## CoNiSi$_{2}$ (space group #31)
DFT (LDA) results
density of states within about 0.2 eV of the Fermi level: 0.305 states/eV per atom